Formula & Symmetry & Case & Functional & Remark & Conduction-band effective mass [m₀] & experiment \\
\hline
trigonal ordered Mg0.25Cd0.25Zn0.5O & P3m1 & +1% biaxial strain parallel to (11-20) & DFT-PBE & - & 0.18 & - \\
3C-SiC & F-43m & -1% uniaxial strain along [001] & SCAN & doubtful: the result may have an error that comes from the set-up or the analysis & 0.29 & unstrained SiC (3C, F-43m): electron mass = 0.32 m_e (conductivity) \\
monoclinic ordered Sc0.875In0.125N & P2/m & P = 12 GPa & DFT-PBEsol & doubtful: the gap is so narrow that the bands may be inverted & 0.23 & - \\
orthorhombic Hf2SnBaO6 & Pmm2 & - & DFT (LDA) & - & 0.89 & - \\
AsGa2AlN4 & Pm & - & DFT (LDA) & - & 0.43 & - \\
monoclinic ordered Sn0.5Si0.5O2 & P21/c & - & DFT-r2SCAN & - & 0.32 & - \\
Ta3VO10 & Pm & - & WC & doubtful & 1.51 & - \\
cubic ZnSO4 & F-43m & P = 6 GPa & DFT-PBEsol & - & 0.53 & - \\
monoclinic ZnMg2O3 & C2/m & under biaxial strain of -3% in the (001) plane, other dimensions fixed & DFT-PBEsol & - & 0.32 & - \\
ordered Sn0.75Ge0.25S2 & - & atomically thin sheet, +3% uniaxial strain along the shortest lattice vector, other dimensions fixed & DFT-PBEsol & - & 0.41 & - \\
trigonal ordered Ge0.2Si0.8C & P3m1 & - & GFN1-xTB (tight binding) & - & 0.83 & - \\
orthorhombic ordered Sn0.25Ge0.25Si0.5O2 & Cmm2 & -1% biaxial strain parallel to (001) & DFT-PBE & - & 0.28 & - \\
2H-MoTe2 & P63/mmc & -0.75% biaxial strain parallel to (0001) & DFT (LDA) & - & 0.47 & - \\
LiAuCo2O4 & C2/m & - & RPBE & doubtful & 0.66 & - \\
monoclinic HfGeSiO6 & P2 & - & DFT-PBE & - & 0.70 & - \\
AlB3N4 & Imm2 & at 0.5 GPa & GFN1-xTB (tight binding) & - & 1.10 & - \\
monoclinic Zn5MgO6 & Cm & under biaxial strain of -2.25% in the (001) plane, other dimensions fixed & DFT-PBEsol & - & 0.21 & - \\
HfWO5 & Pmn21 & +2% biaxial strain in the (010) plane & RPBE & - & 0.65 & - \\
orthorhombic TaSbO5 & Amm2 & - & PW91 & - & 0.48 & - \\
Cu2InGaO4 & P-3m1 & - & WC & - & 0.47 & - \\
orthorhombic ordered Ba0.5Ca0.5ZrO3 & Amm2 & cell parameters taken from BaSrZr2O6 & DFT (LDA) & - & 0.80 & - \\
orthorhombic HfGeTi2O8 & Pmm2 & - & rVV10 & - & 0.53 & - \\
In8Te3Se3S2 & Pm & - & PBE+D3(BJ) & - & 0.08 & - \\
rhombohedral ordered In1.5Al0.5O3 & R3 & - & optB86b-vdW & - & 0.20 & - \\